Calculated properties

Compound & Space group & System & Method & Result \\
\hline
Au$_{4}$Pb$_{2}$P$_{3}$Sb & Cm & +2% uniaxial strain along [100] & PBEsol & lattice constant a 11.84 Å; lattice constant b 3.360 Å; lattice constant c 11.54 Å; density 10.26 g/cm³; mean distance to the nearest neighbour 2.441 Å; shortest distance from Au to its first shell of neighbours 2.296 Å \\
ordered Sc$_{0.75}$Al$_{0.25}$N & C2/m & at 6 GPa & r²SCAN & lattice constant a 10.22 Å; lattice constant b 3.087 Å; lattice constant c 5.366 Å; density 4.334 g/cm³; mean distance to the nearest neighbour 2.148 Å; mean distance from the Al site to its 6 nearest neighbours 2.122 Å \\
Pb$_{4}$GeSeTe$_{4}$ & R3m & +1.6% biaxial strain in the (0001) plane & PBEsol & lattice constant a 4.490 Å; lattice constant c 53.76 Å; density 7.913 g/cm³; mean distance to the nearest neighbour 3.095 Å; shortest distance from Se to its first shell of neighbours 2.972 Å; longest distance from Se to its first shell of neighbours 3.026 Å \\
NbTiSi$_{4}$ & C2/m & +1.5% biaxial strain in the (001) plane & r²SCAN & lattice constant a 14.01 Å; lattice constant b 3.582 Å; lattice constant c 7.108 Å; density 4.713 g/cm³; mean distance to the nearest neighbour 2.499 Å; shortest distance from Si to its first shell of neighbours 2.355 Å \\